compound & functional & remark & result \\
\hline
film of FeAl$_{6}$(100) on SiC(110) [F$\bar{4}$3m] & r²SCAN+rVV10 & - & shortest film–substrate distance 2.01 angstrom; interface dipole Δ -0.95 eV \\
4H-SiC channel with an a-La$_{0.8}$Zr$_{0.2}$O$_{1.16}$N$_{0.29}$ dielectric & r2SCAN & a learned potential made the glass & gate insulator density ρ$_{ins}$ 5.747 g/cm3; gate dielectric optical permittivity ε$_{opt}$ 4.715 \\
Fm-3m Cs2ZrCl6(110) on Fd-3m La2Hf2O7(110) & r²SCAN+rVV10 with HSE06 band edges & - & valence-band edge of Cs$_{2}$ZrCl$_{6}$ above that of La$_{2}$Hf$_{2}$O$_{7}$ -1.41 eV; conduction-band edge of Cs$_{2}$ZrCl$_{6}$ above that of La$_{2}$Hf$_{2}$O$_{7}$ -2.39 eV \\
Ti3Pt5 on ZnO(10-10) & r2SCAN & - & areal energy density of the interface -0.30 J/m² \\
film of BeTe(110) on AlGaAs$_{2}$(100) [zincblende (110)] & r²SCAN+rVV10 & - & work of separation (WoS) 1.54 J/m²; shortest cross-interface distance d$_{min}$ 2.22 angstrom; interface dipole Δ -0.09 eV \\
Sc$_{3}$In/AlGaN$_{2}$(000$\bar{1}$) Schottky contact & r²SCAN with HSE06 band edges & this method failed its lab check & φ$_{Bn}$ 0.35 eV; φ$_{Bp}$ 3.83 eV \\
film of AlGaN$_{2}$(100) [wurtzite (11-20)] on cubic ZrO$_{2}$(110) & r²SCAN+rVV10 & - & work of interfacial separation 2.02 J/m²; shortest film–substrate distance 1.76 angstrom; interface dipole Δ 1.87 eV \\
P4mm BaTiO3(100) on P-4m2 HgCdTe2(001) [zincblende (100)] & r²SCAN+rVV10 with HSE06 band edges & - & valence-band edge of BaTiO$_{3}$ above that of HgCdTe$_{2}$ -2.40 eV; conduction-band edge of BaTiO$_{3}$ above that of HgCdTe$_{2}$ 0.46 eV \\
film of ZrGe$_{2}$(001) on FeP$_{2}$(001) & r²SCAN+rVV10 & this method failed a lab check: work of separation & work of interfacial separation 2.49 J/m² \\
film of Ba$_{4}$As$_{2}$O(101) on Ba$_{2}$ZnN$_{2}$(101) & r²SCAN+rVV10 & - & work of interfacial separation 0.91 J/m²; shortest film–substrate distance 2.65 angstrom; interface dipole Δ 1.40 eV \\
Co(0001) in contact with Al$_{2}$SiO$_{5}$(001) & r²SCAN+rVV10 with HSE06 band edges & - & φ$_{Bn}$ 3.64 eV \\
ZnSnAs$_{2}$(110) covered by AlAs(110), lattice match 4 & HSE06 & this method missed its lab check & valence-band edge of AlAs above that of ZnSnAs$_{2}$ -0.69 eV; conduction-band edge of AlAs above that of ZnSnAs$_{2}$ 0.63 eV \\